Calculated properties

Q: What does r²SCAN+rVV10 give for orthorhombic SrCe<sub>2</sub>Cu<sub>4</sub>Ge<sub>4</sub> (Immm)?
A: The surface energy of the most stable facet and termination is 1.12 J/m².

Task: estimate the r²SCAN+rVV10 result for the (110) cubic Li<sub>2</sub>CuSb surface (F-43m).
Answer: surface energy σ 0.7 J/m²

Q: What does r²SCAN+rVV10, against HSE06's band edges give for Cu substituting for Mg in tetragonal ordered MgTe<sub>0.25</sub>Se<sub>0.5</sub>S<sub>0.25</sub> (P-4m2)?
A: The acceptor ionization energy ΔE<sub>A</sub> from the valence band edge is 1.60 eV, the deepest defect level measured from the nearest band edge is 1.27 eV, the photon energy ħω_max at the maximum of the defect emission band is 1.03 eV and the classical energy barrier to non-radiative capture at the defect is 1.14 eV.

Task: estimate the DFT (r2SCAN) result for NbMnPd6 (P4/mmm).
Answer: volume per atom 15 Å^3/atom